Calculations on the (010) facet of Ba₆PtAs₂ [C2/m] (4.6-Å-thick slab) with rMS-RPBEl yield an IP of 2.04 eV. Calculations on V₂WCr₃ [Cmmm] with PBEsol yield an enthalpy of formation of -0.07 eV atom⁻¹. Calculations on rocksalt ScS with PBEsol yield an electronic DOS in a window of about ±0.4 eV centered on the Fermi energy of 0.509 states/eV per atom. Calculations on Sr₂CuGa [R3m] with PBEsol yield a volume per atom of 32.0 Å^3/atom. Calculations on a neutral zirconium vacancy in ordered Zr₀.₅Ti₀.₅Zn₂ [F4̄3m] (24-atom host supercell) with r2SCAN yield an electronic DOS in a window of about ±0.4 eV centered on the Fermi energy of 0.498 states/eV per atom, a degree of spin polarisation around E_F of 0.02 % and a highest spin magnetic moment among all atomic sites of 1.337 Bohr magnetons. With r2SCAN+SOC, we obtain for the (11-20) surface of SrCaPtAl [R3m] (12.9 Å film) an E_vac − E_F of 3.08 eV. With HSE06, we obtain for the (110) facet of CoPt₂Ni [Pmm2] (8.6-Å-thick slab) (remark: doubtful: the cells may be in different spin or electronic states, so their differences needn't come from the stated change) an electronic DOS in a window of about ±0.2 eV centered on the Fermi energy of 0.314 states/eV per atom, a degree of spin polarisation around E_F of -24.09 % and a highest spin magnetic moment among all atomic sites of 2.436 Bohr magnetons. Calculations on WSnTe₄ [P1] with rVV10 yield a volume per atom of 30.5 Å^3/atom. With PBEsol+D3(BJ), we obtain for Mg substituting for Li (site 1 of 2) in NaLi2InF6 [R3] (1 in 8) a theoretical widest DOS gap near the Fermi level E_F of 4.518 eV and a theoretical gap between the highest occupied and lowest unoccupied levels of 0.000 eV. Calculations on Mg₂CdHgSe₄ [P3m1] with r2SCAN yield a volume per atom of 27.8 Å^3/atom. With GAM, we obtain for a neutral titanium antisite on the bismuth site in TiBiSe₂ [P6̄m2] (36-atom supercell, referenced to the pure elements) (remark: doubtful: it includes the strain energy of another functional's geometry) an E_form of 0.19 eV. Calculations on a neutral tungsten vacancy (6-fold site) in Ta₂WAlC₂ [P3m1] (48-atom host supercell) with r2SCAN yield a mean outward NN displacement Δr around the defect of -0.008 Å and a largest displacement magnitude among host-lattice atoms of 0.079 Å. Calculations on a magnesium atom occupying a silicon lattice site (9-fold site) in Nb₅Si₃ [Fmmm] (substitution level 1/12) with PBEsol yield a substitutional energy of 3.51 eV. Calculations on the (110) facet of Sc₃ZnAl₂ [P4/mmm] (9.3-Å-thick slab) with PBEsol yield an E_vac − E_F of 3.76 eV. With HISS, we obtain for a chlorine atom occupying a nitrogen lattice site in HfN [P6₃/mmc] (substitution level 1/16) an electronic DOS in a window of about ±0.4 eV centered on the Fermi energy of 0.144 states/eV per atom. Calculations on a neutral At vacancy in a sheet of CdAt2 (36-atom cell) with PBEsol (remark: doubtful) yield an E_vac − E_F of 3.72 eV.